Computed values

AgNiF$_4$ [P2$_1$/c], ↑↓↑↓ spin order by r²SCAN -> net spin moment 0.00 Bohr magnetons per atom
FeRh2In [Pm-3m] by GGA-PBEsol -> net spin moment 1.04 Bohr magnetons per atom
NiRuF$_6$ [P312] by AM05 -> net spin moment 0.50 Bohr magnetons per atom
Mg$_2$Fe$_3$In [R$\bar{3}$m] by GGA-PBEsol -> net spin moment 1.10 Bohr magnetons per atom
D019 WCo$_3$ [P6$_3$/mmc], +1.2% isotropic strain within the (0001) plane by MS-PBEl -> net spin moment 0.29 Bohr magnetons per atom
LuMn$_6$Se$_8$ [Fm$\bar{3}$m], +2% strain along [111], no Poisson relaxation by r²SCAN (remark: not the ground state) -> net spin moment 1.93 Bohr magnetons per atom
BaEr$_2$PdO$_5$ [Immm] by GGA-PBEsol -> net spin moment 0.52 Bohr magnetons per atom
La2CuN3 [Immm], +1.2% biaxial strain in the (100) plane by HSE -> net spin moment 0.04 Bohr magnetons per atom
Co4NiVS8 [R3m] by HSE (remark: doubtful) -> net spin moment 0.21 Bohr magnetons per atom
Fe$_2$PtPdNi$_4$ [P4/mmm] by HISS -> net spin moment 1.32 Bohr magnetons per atom
La$_2$CoO$_4$ [Cmce], FM state by HSE -> net spin moment 0.14 Bohr magnetons per atom
V2MoTe6 [P-1] by HSE (remark: doubtful) -> net spin moment 0.16 Bohr magnetons per atom
Cs$_2$LiCrBr$_6$ [P$\bar{3}$m1], uud state by PBE0 -> net spin moment 0.10 Bohr magnetons per atom
CrRh [Pm-3m] by SCAN -> net spin moment 1.59 Bohr magnetons per atom
MnRhAgSn [F$\bar{4}$3m] by r²SCAN -> net spin moment 1.06 Bohr magnetons per atom
Fe$_2$Pt$_3$Pd$_7$ [C2/m] by PBEsol+SOC -> net spin moment 0.74 Bohr magnetons per atom